PET-OMAD-S (machine-learned potential) gives Sc8Au6CdIn (C2/m) (remark: without LO-TO splitting) a highest phonon wavenumber at q = 0 (without LO–TO splitting) of 236 1/cm. MACE-MPA-0 (machine-learned potential) predicts that Zr2Au2C (#166) (remark: without LO-TO splitting) has a highest phonon wavenumber at q = 0 (without LO–TO splitting) of 442 1/cm. PET-OMat-S (machine-learned potential) gives CoNiZrSi2 (#22) (remark: without LO-TO splitting) a highest phonon wavenumber at q = 0 (without LO–TO splitting) of 475 1/cm. PET-OMat-S (machine-learned potential) gives Pb5CdSn2Se8 (#8) (remark: without LO-TO splitting) a highest phonon wavenumber at q = 0 (without LO–TO splitting) of 151 1/cm.